SCAN gives a neutral Si-on-Co antisite (6-fold site) in Zr4Co7Si6 (space group Im-3m) (34-atom cell) a near-Fermi-level density of states (DOS, window half-width ≈ 0.4 eV) of 0.618 states/eV per atom. GFN1-xTB (tight binding) predicts that NbSi$_{3}$C$_{4}$ (space group P3m1) has a near-Fermi-level density of states (DOS, window half-width ≈ 0.4 eV) of 0.450 states/eV per atom. PBEsol predicts that a neutral Ge-on-Ni antisite (next to 4 Ge, 4 Pt and 2 Si) in Pt2Ni2SiGe3 (space group Pm) (32-atom cell) has a near-Fermi-level density of states (DOS, window half-width ≈ 0.4 eV) of 0.362 states/eV per atom. PBE predicts that a neutral O monovacancy (site 1 of 4) in NbTi$_{3}$O$_{8}$ (space group P2/m) (24-site supercell) (remark: doubtful) has a near-Fermi-level density of states (DOS, window half-width ≈ 0.4 eV) of 0.262 states/eV per atom.